| crystal | space group | case | method | remark | result |
|---|---|---|---|---|---|
| gas-phase ion-pair formation e⁻ + MoO2MeCl → Mo(O)MeCl⁺ + O⁻ + e⁻ | - | - | CCSD(T)//ωB97X-D3(BJ) | not checked against measurements; some of this molecule's thresholds have a large triples correction | reaction threshold energy from thermochemistry at 0 K 13.53 eV |
| gas-phase electron-impact dissociative ionization NiCl2(C2H4) + e⁻ → Cl⁺ + NiCl(C2H4) + 2e⁻ | - | - | r2SCAN-D4//ωB97X-D3(BJ) | not checked against measurements | reaction threshold energy from thermochemistry at 0 K 15.74 eV |
| the reaction HF* → F* + H* on Mo(321) | - | - | r2SCAN+rVV10//rev-vdW-DF2 | not checked against measurements | ΔrE for separately adsorbed species -2.36 eV |
| amorphous mixed oxide of indium, gallium and zinc in the atomic proportions 5:1:6 | - | In atom (bonded to 5 O; to 6 O without the defect; 3.44 Å from the defect) at an O vacancy (charge +2; the missing O was bonded to 1 In, 1 Ga and 1 Zn; nearest metals Zn at 2.4 Å, Ga at 2.7 Å, In at 2.8 Å, Zn at 3.2 Å and Zn at 3.3 Å) | HSE06 on r2SCAN geometries | such values missed their lab check, which had only other elements; a learned potential made the glass; the sign means little, as η is near 1 | indium-115 quadrupolar coupling C_Q -215 MHz |
| Al(CH3)3* dissociation to Al(CH3)2* and CH3* on Al–Ni-terminated NiAl(110) with an adlayer of 12.8 Al atoms nm⁻² | - | surface cell area 0.94 nm² | r2SCAN+rVV10//rev-vdW-DF2 | the same calculation in rev-vdW-DF2 missed its lab check on clean surfaces' barriers; an adsorbed state may be short-lived; the surface itself rearranges; no saddle, as the path falls straight to the products; a reactant or product has no intact minimum | highest energy on the proposed pathway, referenced to products adsorbed on separate slabs 0.00 eV |
| amorphous In-Ga-Zn oxide (In:Ga:Zn = 1:1:2) | - | Zn atom (bonded to 4 O; 3.03 Å from the defect) at an O vacancy holding two H (charge +2; as one H on metal and a hydroxyl; the missing O was bonded to 2 In and 2 Zn; nearest metals Zn at 1.8 Å, In at 2.1 Å, In at 2.4 Å, Zn at 3.0 Å and Ga at 3.4 Å) | LAK on r2SCAN geometries | such values missed their lab check; a learned potential made the glass | ⁶⁷Zn quadrupolar coupling constant C_Q 31.7 MHz |
| gaseous MoMeCl3 | - | name: trichloro(methyl)molybdenum | binary-encounter-Bethe (BEB) theory on Hartree-Fock orbitals with an ωB97M-V threshold | not checked against measurements; Hartree-Fock's electronic state may differ from DFT's | electron-impact total ionization cross section (TICS) at 10 eV 0.191 Å²; electron-impact total ionization cross section (TICS) at 12 eV 0.495 Å²; electron-impact total ionization cross section (TICS) at 15 eV 1.83 Å²; electron-impact total ionization cross section (TICS) at 20 eV 5.78 Å²; electron-impact total ionization cross section (TICS) at 30 eV 11.0 Å²; electron-impact total ionization cross section (TICS) at 50 eV 15.3 Å² |
| an isolated pair of neutral Al and Xe atoms | - | lowest electronic state found, the interaction energy over the bare nuclei's repulsion | scalar-relativistic r2SCAN | not checked against measurements | screening function of the repulsive pair potential at 0.6 Å 0.0469; screening function of the repulsive pair potential at 0.7 Å 0.0337; screening function of the repulsive pair potential at 0.8 Å 0.0240; screening function of the repulsive pair potential at 0.9 Å 0.0176; screening function of the repulsive pair potential at 1 Å 0.0132; screening function of the repulsive pair potential at 1.1 Å 0.0103 |
| Au | Fm-3m | Pd on Au's site next to a vacancy of Au, in the lowest form on its migration path | r2SCAN | a rival form or path lies close; the same calculation in PBEsol missed its lab check | minimum principal component of the elastic dipole tensor (positive = expansive) -10.8 eV; median of the three elastic dipole tensor eigenvalues (positive when the crystal tends to expand) -10.6 eV; maximum eigenvalue of the elastic dipole tensor Pij (positive = expansive) -10.6 eV |
| baddeleyite-type hafnium oxide | - | selenium at the oxygen position, on O bonded to 4 Hf at 2.20 Å on average, magnetization 0 μB per cell at charge +4 and 1 μB per cell at charge +3, not the lowest-energy form at charge +3 | r2SCAN | it has rearranged away from the named sites; one charge is never the lowest (negative U); such barriers missed their lab check, and real ones can be far lower | electron capture barrier from Marcus theory (initial charge state +4) 0.12 eV |
| aqueous cleavage of the B-O bond of [B(OH)3-OSiH3]⁻ (a cluster model of borosilicate glass) by H3PO4 | - | dissociative reaction path, 1 M etchant, 3 added explicit waters | LC-ωPBE-D3(BJ)/SMD//B3LYP-D4 | this method missed its lab check | free energy of activation ΔG_act (25 °C, max. rise from reactants or any prior minimum) 38.6 kJ mol⁻¹; base-10 logarithm of the per-bond Eyring rate in s⁻¹ at 25 °C and an etchant concentration of 1 mol L⁻¹ 6.0 |
| gas-phase reaction RuO3 → RuO2 + O | - | - | a collision-limit estimate on ωB97M(2)//PBE0-D3(BJ) | not checked against measurements | log10 of the upper-bound first-order rate constant (s⁻¹) in the high-pressure limit at 200 °C -32.0; log10 of the upper-bound first-order rate constant (s⁻¹) in the high-pressure limit at 300 °C -23.4; log10 of the upper-bound first-order rate constant (s⁻¹) in the high-pressure limit at 400 °C -17.3 |
| OH/H2O-terminated AlN(0001) (3:1, one adsorbate on each top Al atom) | - | surface O atom (bonded to H and Al, and to Hf of the adsorbate; donating an H bond to Cl; 0.1 Å below the adsorbate-free surface's top heavy atom; one of 3 alike) beside intact adsorbed HfCl4, adsorbate coverage of 1.00 per nm² | r2SCAN+rVV10 | the slab has an unscreened polarization field; the surface is metastable, as it has a lower form; at best metastable, as a reacted form is lower; a bond of the surface opens | bond length d(O-H) 0.98 Å; bond length d(O-Al) 1.77 Å; O–Hf bond length to the adsorbate 2.21 Å; d(H···Cl) of the donated H-bond 2.10 Å |
| amorphous mixed oxide of indium, gallium and zinc in the atomic proportions 2:1:2 | - | O atom (neighbours Ga at 1.97 Å (which has 5 O), Ga at 2.07 Å (4 O), Zn at 2.14 Å (4 O), In at 2.14 Å (4 O); 2.35 Å from the defect) with the most spin in its sphere at an O vacancy (charge +1; the missing O was bonded to 1 In, 1 Ga and 1 Zn; nearest metals Ga at 1.7 Å, Zn at 1.9 Å, In at 2.1 Å, Zn at 3.3 Å and In at 3.4 Å) | LAK on r2SCAN geometries | not checked against measurements; a learned potential made the glass; this form is never the stable one in HSE06 | Fermi contact coupling A_iso of ¹⁷O -103 MHz; ¹⁷O hyperfine coupling Axx (smallest-magnitude principal value) -88.0 MHz; oxygen-17 principal hyperfine parameter A of intermediate magnitude -88.0 MHz; largest-magnitude principal value of the ¹⁷O hyperfine tensor -134 MHz |
| indium gallium zinc oxide | #160 | sodium at the zinc position, orientationally averaged, ordered configuration, -1 charge state, without scattering by free carriers | HSE06 (partly with r2SCAN force constants) + T-matrix and Boltzmann transport | the same calculation in r2SCAN missed its lab check on dopants that give free carriers; the defect's scattering is probably a little low; the change in the bonds probably reaches beyond the atoms calculated; the real, disordered material conducts heat much less well | critical defect concentration for a 10% drop in κL at 300 K 1.3e+20 cm^-3 |
| the reaction SiBr2Cl2* → SiBr2Cl* + Cl* on Si-terminated tetragonal WSi2(112) | - | - | RPBE//rev-vdW-DF2 | a lower path, on which other bonds change too, may exist | transition-state energy referenced to the vapour-phase reactant 1.08 eV |
| pristine TiN(100) | - | reaction imidazole → C3H3N2* + H* (by C-H scission, on the surface's metal atoms), 1.16 nm² supercell | optB88-vdW//r2SCAN+rVV10 | r2SCAN+rVV10 missed its lab check on barriers; its electronic state is in doubt | activation barrier relative to the adsorbed state 1.14 eV; transition-state energy relative to the separated reactants 0.03 eV |
| gas-phase reaction RhCp(C2H4)2 + H2 → RhH(C2H4)2 + CpH | - | - | CCSD(T)//PBE0-D3(BJ) | not checked against measurements | enthalpy of reaction at 298 K 182.1 kJ mol⁻¹ |
| HZO | #65 | titanium in an interstitial position | DD-RSH-CAM | a lower state may be missing; this method missed its lab check on levels | zero-phonon line (ZPL) for hole capture at q = +3 3.42 eV; lattice relaxation energy for hole capture by the +3 charge state 1.30 eV; ⟨ħω⟩ (h⁺ capture, initial q = +3) 75 meV; lower limit of the Huang-Rhys parameter for hole capture at q = +3 17.3; classical nonradiative hole-trapping barrier (defect charge +3 before capture) 0.87 eV; PL peak position for radiative hole capture by the +3 charge state 2.12 eV |
| the gas-phase dissociative electron attachment e⁻ + MgS → Mg + S⁻ | - | - | CCSD(T)//ωB97X-D3(BJ) | not checked against measurements | reaction threshold energy from thermochemistry at 0 K 0.07 eV |
| clean Si(001)-(2×1) under +1.5% biaxial strain | - | reaction As (adatom) + Si (top layer) → As (top layer) + Si (adatom) (incorporation of an adatom), 2.44 nm² surface cell | r2SCAN+rVV10 | not checked against measurements | incorporation energy E_inc, negative for favourable incorporation -0.36 eV |
| amorphous In-Ga-O with In:Ga = 1:1 | - | In atom (bonded to 5 O; 2.71 Å from the defect) at interstitial H (charge -1; as H on metal; nearest metals In at 1.9 Å, In at 2.3 Å, In at 2.7 Å, In at 3.2 Å and Ga at 3.4 Å) | r2SCAN | not checked against measurements; a learned potential made the glass; usually not the lowest form at this charge; without the cell's charged background, about 0.2 eV higher per unit of positive charge; with the core hole its sign may differ | In 1s BE shift (initial state only) vs. mean In BE of the defect-free film -0.31 eV; initial-state chemical shift of the In 1s XPS binding energy from the same atom's defect-free value 0.02 eV |
| gas-phase reaction NCCHO → HCN + CO | - | - | r2SCAN+rVV10//PBE0-D3(BJ) | not checked against measurements | enthalpy of reaction at 298 K 3.7 kJ mol⁻¹ |
| gas-phase protolysis Ir(MeCp)(chd) + HI → Ir(chd)I + MeCpH | - | MeCpH: 1-methylcyclopentadiene, chd: 1,3-cyclohexadiene | transition-state theory with Eckart tunneling on PW6B95-D3(BJ)//ωB97X-D3(BJ) | the same calculation in ωB97M-V missed its lab check on rates | decadic logarithm of the reaction rate constant in cm³ per molecule per second at 100 °C in the high-pressure limit -25.0; decadic logarithm of the reaction rate constant in cm³ per molecule per second at 200 °C in the high-pressure limit -22.7; decadic logarithm of the reaction rate constant in cm³ per molecule per second at 300 °C in the high-pressure limit -21.1; decadic logarithm of the reaction rate constant in cm³ per molecule per second at 400 °C in the high-pressure limit -20.1 |
| Sc adatom on free-standing monolayer h-BN | - | - | dielectric-dependent range-separated hybrid r2SCAN | such values missed their lab check | (2+/+) level relative to the valence band maximum 0.36 eV; vacuum-referenced (+2/+1) charge transition level -7.49 eV; (+/0) level relative to the valence band maximum 4.01 eV; vacuum-referenced (+1/0) charge transition level -3.84 eV |
| the gas-phase dissociative electron attachment e⁻ + CoHCl → CoCl⁻ + H | - | - | B2GP-PLYP-D3(BJ)//ωB97X-D3(BJ) | not checked against measurements | reaction threshold energy from thermochemistry at 0 K 1.36 eV |
| the reaction Ti(CH3CH(CH3)O)3* → Ti(CH3CH(CH3)O)2* + CH3CH(CH3)O* on Al-terminated Al3Ti(110) | - | - | RPBE//rev-vdW-DF2 | this method puts whole depositions too far uphill | ΔrE for separately adsorbed species 0.39 eV |
| amorphous In-Ga-O with In:Ga = 2:1 | - | O atom (bonded to 3 In and 1 Ga; 2.59 Å from the defect) at interstitial H (charge -1; as a hydroxyl; nearest metals Ga at 2.4 Å, In at 2.6 Å, In at 2.6 Å, Ga at 2.8 Å and In at 2.9 Å) | HSE06 on r2SCAN geometries | such values missed their lab check; a learned potential made the glass; metals trap two of the electrons, and in HSE06 such forms are almost never as stable as charge +1 | nuclear quadrupole coupling constant C_Q of ¹⁷O 3.87 MHz |
| Ge-alloyed polar Pca2₁ ZrO2 with Ge on 9.38% of cation sites | - | unstressed, disorder represented by a single Zr29Ge3O64 quasirandom cell | LDA | not checked against measurements; the polar phase is strongly distorted | cell length a 5.234 Å; lattice constant b 4.983 Å; cell parameter c 5.019 Å |
| acetic acid adsorbed on a free sheet of graphene | - | adsorbed as the whole molecule, 0.77 per square nanometre | r2SCAN+rVV10 | - | adsorption energy, defined as E(adsorbate/surface) − E(surface) − E(free adsorbate) -0.33 eV |
| (2×2)-O/Ru(0001) (0.25 ML, hcp hollow) | - | surface Ru atom (bonded to 9 Ru, and to Cl of the adsorbate; 1.2 Å below the adsorbate-free surface's top heavy atom) beside intact adsorbed AlCl3, adsorbate coverage of 0.99 per nm² | r2SCAN+rVV10 | - | smallest bonded Ru–Ru distance 2.58 Å; largest bond length d(Ru–Ru) 2.73 Å; Ru–Cl bond length to the adsorbate 2.49 Å |
| alpha-V3S | - | r2SCAN-relaxed structure | LAK + Boltzmann transport with a constant relaxation time | the same calculation in r2SCAN missed its lab check on Hall coefficients for a constant mean free path | ordinary RH at 295 K (H ∥ a, low-field limit, negative if electron-like) -4.25 ×10⁻¹⁰ m³/C; ordinary Hall coefficient R0 in the low-field limit (T = 295 K, H ∥ c, negative for electrons) -1.24 ×10⁻¹⁰ m³/C; ordinary Hall coefficient R0 in the weak-field limit at 295 K, averaged over directions (negative for electron-like carriers) -3.25 ×10⁻¹⁰ m³/C |